Simulation summary

Calculations on Cu2HgBrCl2I (P1) (-0.8% biaxial strain in the (001) plane) with PET-OMat-S (machine-learned potential) (remark: without LO-TO splitting) yield an ω_max(Γ) of 221 cm^-1.
Calculations on V₅Zn (Cmmm, No. 65) with r²SCAN yield a lowest q = 0 optical phonon frequency ν_opt (minus sign if imaginary) of 131.8 cm^-1.
Calculations on NaTe (C2/m, No. 12) with rSCAN (remark: doubtful: the cell isn't fully relaxed) yield a volume per atom of 30.8 A^3/atom.
Calculations on K4InI4Br (Cm) with r²SCAN yield a mean nearest-neighbour (NN) distance of bromine for a coordination number of 6 of 3.407 Å and a mean nearest-neighbour (NN) distance of iodine for a coordination number of 6 of 3.518 Å.